DFT results

Calculations on orthorhombic WTaN₂ (Pmm2) (Pmm2 order with 17% unlike pairs) with r2SCAN (remark: doubtful: it includes the strain energy of another functional's geometry) yield an energy per atom referenced to the Pmm2-ordered phase with 33% unlike pairs of 2.120 meV/atom.